quartz (silicon dioxide) (P3221), Ge_{Si}-Na_{i} complex, overall spin moment 0 μB when the defect charge is +1, 1 μB when it is 0, metastable arrangement when it is +1 by r2SCAN (remark: one charge is never the lowest (negative U); from an extrapolated curve; such values missed their lab check) => Franck–Condon relaxation energy in charge state 0 after a vertical transition from charge state +1 2.91 eV
monoclinic hafnium dioxide (P21/c), Mg_{Hf}-Y_{Hf} complex, charge 0, spin 1/2, about C1 symmetry, nucleus: Mg with 6 O at 1.98 to 2.30 Å, part of the defect, 2.3 Å from the atom with the most spin by HSE06 (remark: the isotropic part lacks core polarization) => smallest-magnitude principal value of the ²⁵Mg hyperfine tensor 0.27 MHz, intermediate-magnitude principal value of the ²⁵Mg hyperfine tensor 0.95 MHz, ²⁵Mg HFC principal component Aii (largest in magnitude) 1.07 MHz